HSE06 ΔSCF on r2SCAN geometries run on a-GaZnO (Ga:Zn = 2:1), Zn atom (neighbours O at 1.87, 1.94, 2.00 and 2.04 Å; nearest metal Ga at 3.04 Å), no defects, quench #6 (remark: not checked against measurements; a learned potential made the glass) finished: core-level Zn 2p binding-energy shift (relative to its element's mean in the defect-free film) = -0.22 eV
DD-PBE0 on HSE06 geometries run on MgO, complex formed by the hydrogen interstitial and substitutional scandium on the magnesium site (H_i–Sc_Mg), charge +1, spin 1/2, about C3v symmetry, nucleus: Mg with 6 O at 2.08 to 2.11 Å, 3.38 Å from the atom with the most spin, mean of 3 alike (remark: this charge is never the stable one) finished: quadrupole coupling eQVzz/h of ²⁵Mg = -1.00 MHz, net spin on the atom (in its Voronoi cell) = 0.002 electrons
DD-RSH-CAM run on luzonite Ga3AlAs4 (P-43m, No. 215), substitutional lithium on the gallium site (Li_Ga), ordered phase of the alloy (remark: may be too deep) finished: transition level above valence band (0/-1) = 0.21 eV, transition level below conduction band (0/-1) = 1.68 eV, transition level above valence band (-1/-2) = 0.56 eV, transition level below conduction band (-1/-2) = 1.33 eV
HSE06 ΔSCF on r2SCAN geometries run on amorphous Ga-Zn oxide (Ga:Zn = 5:1), Ga atom (with a share of the trapped electrons; neighbours O at 1.92, 1.92, 1.93 and 2.33 Å; nearest metal Ga at 2.41 Å; 1.76 Å from the defect) at an O vacancy (charge 0; the missing O was bonded to 3 Ga and 1 Zn; nearest metals Ga at 1.4 Å, Ga at 1.8 Å, Zn at 2.6 Å, Ga at 2.8 Å and Ga at 3.5 Å) (remark: not checked against measurements; a learned potential made the glass; includes a lasting rearrangement of the glass) finished: core-level Ga 2p binding-energy shift (relative to its element's mean in the defect-free film) = -0.72 eV